TiLaSi3 [P6_3/mmc] | DFT-r2SCAN | formation energy per atom -0.72 eV per atom